Calculated properties

- P21/c Hf₀.₅Zr₀.₅O₂ with 6.25% of the cations replaced by Ga and 6.25% by Ta, stress-free, one quasi-random Hf14Zr14Ga2Ta2O64 cell: r2SCAN+rVV10 mean Born effective charge of Ga 3.67 e, mean Born effective charge of Hf 5.18 e, mean Born effective charge of Zr 5.26 e, mean Born effective charge of Ta 6.29 e, mean Born effective charge of O -2.59 e
- one Ir atom on defect-free freestanding single-layer 1T-HfSe₂: RPBE on r2SCAN+rVV10 geometries (remark: not checked against measurements) barrier to pass through the sheet from where it lands 1.17 eV
- amorphous mixed oxide of indium, gallium and zinc in the atomic proportions 2:1:1, In atom (with a share of the trapped electrons; neighbours O at 2.17, 2.30, 2.33, 2.36 and 2.43 Å; nearest metal Ga at 2.76 Å; 2.96 Å from the defect) at interstitial H (charge -1; as a hydroxyl; nearest metals Zn at 2.5 Å, Ga at 2.8 Å, In at 2.8 Å, In at 3.0 Å and In at 3.0 Å): LAK ΔSCF on r2SCAN geometries (remark: not checked against measurements; a learned potential made the glass; it may ionize in a larger cell; metals trap two of the electrons, and in HSE06 such forms are almost never as stable as charge +1; without the cell's charged background, about 0.2 eV higher per unit of positive charge) core-level In 3d binding-energy shift (relative to its element's mean in the defect-free film) -0.24 eV
- BCl₃ adsorbed on Cl-terminated Si(100)-(2×1) with one Cl per dimer atom, coverage 0.85 per nm², intact: r2SCAN+rVV10 deformation energy of the surface 0.00 eV, deformation energy of the adsorbate 0.00 eV, interaction energy of the deformed adsorbate and surface -0.25 eV, nonlocal dispersion term of the adsorption energy -0.18 eV, zero-point energy change on adsorption 0.01 eV, highest harmonic wavenumber of the adsorbate 947 cm-1
- amorphous indium zinc oxide with an atomic In:Zn ratio of 1:3, O atom (bonded to 1 In and 4 Zn at 1.96 to 2.44 Å), defect-free, quenched sample 2: r2SCAN with semicore states (remark: such values missed their lab check; a learned potential made the glass) quadrupole coupling C_Q of ¹⁷O -1.90 MHz
- β-MoSi₂ (P6₂22), Cl-on-Si substitution (Cl_Si): r2SCAN with HSE06 band edges (remark: a charge may not be stable; a further charge may be stable; this method missed its lab check) lowest stable charge -3 e
- reactant complex of the gas-phase protolysis WH2Cp2 + HI → WHCp2I + H2, singlet: r2SCAN-D4//ωB97X-D3(BJ) (remark: not checked against measurements) enthalpy at 298 K relative to the separated reactants -36.6 kJ/mol
- gaseous Zn(allyl)Me⁺, doublet, cation of: (allyl)(methyl)zinc: ωB97X-D3(BJ) shortest Zn-C distance (center to ligand) 1.926 Å, longest Zn-C distance (center to ligand) 3.329 Å, C-Zn-allyl angle 155 degrees
- β-Si₃N₄(0001) with 6.0 NH₂/nm² and 6.0 NH/nm², band of the N-H stretch of weakly hydrogen-bonded NH bonded to two Si (one mode per cell) at the reacting site after the step N-MoF5* + N2H4 → N-MoF4(NHNH2)* + HF (earlier: MoF6 binds at N-H and loses F as HF; one surface proton had also moved), 1.5 nm² cell: rev-vdW-DF2 (remark: the product may have lower forms) mean length of the stretching bonds 1.027 Å
- PtAl (P2₁3), Pt monovacancy (V_Pt): r²SCAN (remark: this method missed its lab check on diffusion in compounds) effective formation energy (stoichiometric crystal at 300 °C) 1.56 eV
- amorphous InGaZnO4 with 6.9 OH per nm², surface Ga atom (bonded to 5 O; 4.4 Å below the adsorbate-free surface's top heavy atom) beside reacted GaCl3 (split into Cl2Ga (on O) and Cl (on Zn)), coverage 0.86 per nm²: PBEsol ΔSCF on r2SCAN+rVV10 geometries (remark: its lab check passed, but had no case like this; one small patch, and a learned potential made the glass; the surface is metastable, as it has a lower form; its calibration, in a metal, may not carry over; other products may be lower) core-level Ga 2p3/2 binding energy (from the vacuum level of the adsorbate-free surface, calibrated to one measured line) 1121.68 eV
- Σ3 (221̄)/(001)[11̄0] asymmetric tilt grain boundary in fcc Ag: RPBE (remark: the same calculation in r2SCAN missed its lab check) grain boundary energy 0.291 J/m²
- solid Nb2(C6H7P)4Cl8 (C6H7P has SMILES Pc1ccccc1), molecular crystal, space group Pbca, 4 formula units per primitive cell: rev-vdW-DF2 density 1.850 g/cm³, shortest lattice constant 8.732 Å, middle lattice constant 17.304 Å, longest lattice constant 21.618 Å
- O⁻ production by DEA to gas-phase GeOBr₂ with GeBr₂ as the neutral fragment: CCSD(T)//ωB97X-D3(BJ) (remark: not checked against measurements) thermochemical threshold energy at 0 K 2.12 eV
- bare Ir(111), etch step CF4(g) → CF3 (on 1 Ir) + F (on 1 Ir) (CF4 breaking its C-F bond), 1.02 nm² cell: RPBE//r2SCAN+rVV10 (remark: not checked against measurements) adsorption energy before reaction (negative if bound) 0.18 eV, reaction energy (from the separated reactants to the product) 0.72 eV
- layered hexagonal phase of AlN with a gadolinium cation fraction of 8.33%, constrained to stay flat, clamped to the wurtzite phase's (0001) plane at -1% biaxial strain, one quasi-random Al44Gd4N48 cell: r2SCAN+rVV10 mean Bader charge of Al 2.52 e, mean Bader charge of Gd 1.83 e, mean Bader charge of N -2.46 e
- splitting of the silicon–nitrogen bond of Si(OH)₂-NH in the Si(OH)₂NH(SiH₂NH)₃ ring, a molecular model of silicon nitride, through H₃O⁺-mediated acid hydrolysis in water, 3 further explicit waters, etchant at 1 mol/L, associative path: ωB97M-V/C-PCM//B3LYP-D4 (remark: this method missed its lab check) Gibbs energy of the reactant complex relative to the separated reactants (25 °C) 10.4 kJ/mol, Gibbs energy of the first transition state relative to the separated reactants (Si-O forms, 25 °C) 38.6 kJ/mol, Gibbs energy of the first intermediate relative to the separated reactants (adduct, 25 °C) 37.7 kJ/mol, Gibbs energy of the second intermediate relative to the separated reactants (adduct, 25 °C) 37.4 kJ/mol, Gibbs energy of the product complex relative to the separated reactants (25 °C) -39.5 kJ/mol
- gas-phase dissociative ionization e⁻ + SeCl(SMe) → Se(SMe)⁺ + Cl + 2 e⁻: r2SCAN-D4//ωB97X-D3(BJ) (remark: not checked against measurements) thermochemical threshold energy at 0 K 10.88 eV
- gas-phase reaction [Be(OMe)2]2 → 2 Be(OMe)2: ωB97M(2)//PBE0-D3(BJ) (remark: not checked against measurements) dissociation enthalpy at 298 K 235.8 kJ/mol
- hydroxylated cubic bixbyite In₂O₃(111) (initial bridging OH density 3.4 nm⁻²) at an adsorbed HCl coverage of 3.4 nm⁻², reaction HCl(g) → HCl(surface, split or whole), 1.78 nm² cell: rev-vdW-DF2//r2SCAN+rVV10 (remark: not checked against measurements; a rebuilt layer, which a real surface needn't reach) mean reaction energy (from zero up to this coverage) -1.48 eV, mean reaction energy (from 2.3 per nm² up to this coverage) -1.16 eV
- wz-AlN:Ca,Si with 8.33% Ca and 8.33% Si as percentages of all cation sites, stress-free, one quasi-random Al40Ca4Si4N48 cell: HSE06 (remark: not checked against measurements) lattice constant a 3.142 Å, lattice constant c 5.030 Å
- bare (010) surface of NiSi (space group Pnma, b < a and b < c), surface Ni atom (bonded to 4 Si, and to Cl of the adsorbate; 0.2 Å above the adsorbate-free surface's top heavy atom; one of 2 alike) beside intact adsorbed SiMeCl3, coverage 0.89 per nm²: RPBE ΔSCF on r2SCAN+rVV10 geometries (remark: its lab check passed, but had no case like this; the thin slab distorts; the surface is metastable, as it has a lower form; at best metastable, as a reacted form is lower) core-level Ni 2p3/2 binding-energy shift (relative to the substrate's own line) -0.86 eV
- H diffusion into the Cu(111) surface, 2.0 H atoms/nm², from its most stable site on the surface to that up to 2.15 Å deep, no tunneling: BEEF-vdW + harmonic transition-state theory on rescaled rev-vdW-DF2 geometries and vibrations log10 of the rate constant in s⁻¹ (200 °C) 5.3, log10 of the rate constant in s⁻¹ (300 °C) 6.7, log10 of the rate constant in s⁻¹ (400 °C) 7.7
- NbCl₄(NH₃) + Cl⁺ dissociation channel of isolated NbCl₅(NH₃)⁺: ωB97M-V//ωB97X-D3(BJ) (remark: not checked against measurements) dissociation energy at 0 K 6.08 eV
- amorphous mixed oxide of indium, gallium and zinc in the atomic proportions 10:1:1, O atom (neighbours In at 2.22 Å (which has 4 O), In at 2.23 Å (5 O), In at 2.28 Å (5 O), In at 2.48 Å (6 O); 2.76 Å from the defect) at an O vacancy holding one H (charge 0; as H on metal; the missing O was bonded to 4 In; nearest metals In at 1.9 Å, In at 2.3 Å, Zn at 2.6 Å, In at 2.8 Å and In at 2.9 Å): r²SCAN (remark: not checked against measurements; a learned potential made the glass; it may ionize in a larger cell; this form is never the stable one in HSE06) isotropic ¹⁷O hyperfine coupling -49.9 MHz, principal ¹⁷O hyperfine value (smallest in size) -34.6 MHz, principal ¹⁷O hyperfine value (middle in size) -34.8 MHz, principal ¹⁷O hyperfine value (largest in size) -80.4 MHz
- 180° domain wall on the (100) plane in tetragonal PbTiO₃, at +2% biaxial strain across the polar axis: LDA on r2SCAN+rVV10 geometries (remark: not checked against measurements; the domains themselves are metastable; the cell's two walls may interact; a lower form on the path isn't counted) wall energy 108.8 mJ/m²
- amorphous indium gallium oxide with an atomic In:Ga ratio of 1:1, O atom (bonded to 4 In at 2.14 to 2.27 Å), defect-free, quenched sample 3: LAK on r2SCAN geometries (remark: such values missed their lab check; a learned potential made the glass) quadrupole coupling C_Q of ¹⁷O 1.95 MHz
- Pd(C₂H₃N₃)(OH)(H₂O)₂⁺ (aq), square planar, singlet, ligand bound by 1 ring N, protonated at ring N; ligand, in any protonation state: 1,2,4-triazole: B3LYP-D4/C-PCM with no outer waters O-H bond length of the most positive H 0.973 Å, zero-point energy 332.2 kJ/mol, coordination number of Pd 4
- a shorted capacitor of polar (Pca21) Hf0.5Zr0.5O2 (001) between Cu(110) electrodes, 8 cation planes thick, ordered alloy, fcc Cu strained to fit the film, abrupt single-domain model, polarization counted from cubic fluorite, at the interface that the polarization points away from: r2SCAN+rVV10 (remark: not checked against measurements) areal density of contacts from the film's O to the electrode's Cu 13.3 per nm², shortest length of contacts from the film's O to the electrode's Cu 1.96 Å, mean length of contacts from the film's O to the electrode's Cu 2.03 Å, areal density of contacts from the film's Hf to the electrode's Cu 9.5 per nm², shortest length of contacts from the film's Hf to the electrode's Cu 2.77 Å, mean length of contacts from the film's Hf to the electrode's Cu 3.25 Å
- ZrNi₂Al₅ (I4/mmm), (100) top surface, current along [010], single crystal with fully diffuse surfaces: r2SCAN + a Boltzmann size-effect model (remark: not checked against measurements; its bulk resistivity comes from a calculation that missed its lab check) thin-film resistivity at 295 K (5 nm thick) 23.9 μΩ cm, thin-film resistivity at 295 K (10 nm thick) 17.5 μΩ cm, thin-film resistivity at 295 K (20 nm thick) 14.1 μΩ cm
- P42/nmc tetragonal Hf₀.₅Zr₀.₅O₂:(Ga,F), Ga on 3.12% of cation sites, F on 1.56% of anion sites, stress-free, one quasi-random Zr16Hf15GaO63F cell: LDA (remark: not checked against measurements) shortest edge of the pseudocubic cell 5.016 Å, middle edge of the pseudocubic cell 5.018 Å, longest edge of the pseudocubic cell 5.111 Å
- free pair of neutral tin and thallium atoms, lowest electronic state found, relative to the separate atoms: scalar-relativistic r2SCAN (remark: not checked against measurements; lacks spin-orbit coupling, which matters here) interaction energy (1.2 Å apart) 145.2 eV, interaction energy (1.3 Å apart) 93.78 eV, interaction energy (1.4 Å apart) 60.72 eV, interaction energy (1.5 Å apart) 39.38 eV, interaction energy (1.6 Å apart) 25.46 eV, interaction energy (1.8 Å apart) 10.25 eV